r²SCAN run on HfSn3O8 (I-42m, #121) (remark: doubtful: the cell and its end members may not have kept one structure) finished: energy of mixing from HfO2 and SnO2 in the P42/nmc structure = -10.55 meV/atom